Calculated properties

La2BCl in R-3m; HSE03+SOC; calculated Eg 0.0 eV